{"compound": "Zr2Ti3N5", "space_group": "C2/m", "method": "r²SCAN", "density of states within about 0.2 eV of the Fermi level [states/eV per atom]": 0.404}
{"compound": "Ga₆GdNa", "space_group": "P4/mmm, tetragonal", "method": "GGA-PBE", "density of states within about 0.2 eV of the Fermi level [states/eV per atom]": 0.505, "spin polarisation near the Fermi level [%]": -5.57, "largest spin moment on one atom [μB]": 6.797}